| compound | space group | system | method | result |
|---|---|---|---|---|
| YNi2Ge2 | I4/mmm | - | PBEsol | electronic density of states near the Fermi level (within about 0.2 eV) 0.667 states/eV per atom; direction-averaged Drude plasma frequency 4.775 eV; intraband plasma energy for polarisation parallel to the basal plane 4.313 eV; Drude ħω_p (c-axis component) 5.585 eV; direction-averaged ρλ 11.26 10⁻¹⁶ Ω m²; product of resistivity and electron mean free path in the ab plane 12.47 10⁻¹⁶ Ω m² |
| MnAg2AuS4 | I-42m, #121 | -0.5% (001) biaxial strain | LDA+SOC | electronic density of states near the Fermi level (within about 0.2 eV) 0.490 states/eV per atom; largest local magnetic moment (spin contribution) 2.251 μ_B; maximum absolute local orbital moment 0.054 μ_B |
| CdSn4Te5 | I4, #79 | - | r2SCAN | electronic density of states near the Fermi level (within about 0.2 eV) 0.073 states/eV per atom |
| orthorhombic Cu2GeSe3 | Imm2 | +0.5% biaxial strain in the (010) plane | r²SCAN+SOC | electronic density of states near the Fermi level (within about 0.2 eV) 0.134 states/eV per atom |
| PtTe2 | P-3m1 | +0.75% shear strain between [1-100] and [11-20] | r2SCAN | electronic density of states near the Fermi level (within about 0.2 eV) 0.377 states/eV per atom; average Fermi velocity 5.082 10⁵ m/s; ΔE vs. the undeformed cell 0.228 meV per atom; tangential stress 0.376 GPa |
| Hf3TiCN3 | Pm-3m | - | AM05 | electronic density of states near the Fermi level (within about 0.2 eV) 0.347 states/eV per atom |
| IrPd | P-6m2, #187 | - | LDA | electronic density of states near the Fermi level (within about 0.2 eV) 1.633 states/eV per atom; average Fermi velocity 2.982 10⁵ m/s; direction-averaged Drude plasma frequency 6.629 eV; intraband plasma energy for polarisation parallel to the basal plane 6.610 eV; Drude ħω_p (c-axis component) 6.667 eV; direction-averaged ρλ 5.231 10⁻¹⁶ Ω m² |
| TiWC2 | R3m, #160 | - | r²SCAN+rVV10 | electronic density of states near the Fermi level (within about 0.2 eV) 0.051 states/eV per atom |
| ScPtCd | I4mm | on the lattice of ScPtAu | rev-vdW-DF2 | electronic density of states near the Fermi level (within about 0.2 eV) 0.329 states/eV per atom; average Fermi velocity 5.300 10⁵ m/s |
| In3Se2S2 | C2/m, #12 | -3% (001) biaxial strain | r²SCAN+D3(BJ) | electronic density of states near the Fermi level (within about 0.2 eV) 0.178 states/eV per atom; ΔE vs. the undeformed cell 15.46 meV per atom; average of the two in-plane principal stresses (tension taken as positive) -3.656 GPa |
| Sc2Au3Ag | P4mm, #99 | - | HSE06 | electronic density of states near the Fermi level (within about 0.2 eV) 0.290 states/eV per atom |
| YLaInSn | F-43m | on the lattice of CaLaInSn | LDA | electronic density of states near the Fermi level (within about 0.2 eV) 0.849 states/eV per atom; average Fermi velocity 4.089 10⁵ m/s |
| Ca2CdNi2 | Immm, #71 | - | vdW-DF-cx | electronic density of states near the Fermi level (within about 0.2 eV) 0.528 states/eV per atom |
| ScPtCuZn | F-43m, #216 | - | r2SCAN | electronic density of states near the Fermi level (within about 0.2 eV) 0.469 states/eV per atom; average Fermi velocity 6.814 10⁵ m/s |
| Ti2VMoN4 | P-6m2, #187 | - | rev-vdW-DF2 | electronic density of states near the Fermi level (within about 0.2 eV) 0.579 states/eV per atom |
| SrCaRh4Sn4 | Cmmm, #65 | +3% strain along [001], no Poisson relaxation | r²SCAN+rVV10 | electronic density of states near the Fermi level (within about 0.2 eV) 0.434 states/eV per atom |
| WPtRh | P4/nmm, #129 | - | HSE06 | electronic density of states near the Fermi level (within about 0.2 eV) 0.595 states/eV per atom |
| ZnAsTe | Pmn21, #31 | - | r²SCAN+rVV10 | electronic density of states near the Fermi level (within about 0.2 eV) 0.377 states/eV per atom |
| MoRh2 | P63/mmc | - | r²SCAN+rVV10 | electronic density of states near the Fermi level (within about 0.2 eV) 0.966 states/eV per atom |
| Zr2TiNb6 | Fmmm, #69 | at 9 GPa | HSEsol | electronic density of states near the Fermi level (within about 0.2 eV) 1.125 states/eV per atom |
| Ta5V | P4/mmm | +3% uniaxial strain along [110] | PBEsol | electronic density of states near the Fermi level (within about 0.2 eV) 1.426 states/eV per atom; ΔE vs. the undeformed cell 8.082 meV per atom; axial stress under uniaxial loading (tensile positive) 4.803 GPa |
| YWB4 | P6/mmm, #191 | - | optB88-vdW | electronic density of states near the Fermi level (within about 0.2 eV) 0.276 states/eV per atom |
| Ta4Ni3 | P6/mmm, #191 | - | r2SCAN | electronic density of states near the Fermi level (within about 0.2 eV) 0.840 states/eV per atom |
| B2 PdCu | Pm-3m | - | AM05+SOC | electronic density of states near the Fermi level (within about 0.2 eV) 1.007 states/eV per atom; average Fermi velocity 3.009 10⁵ m/s |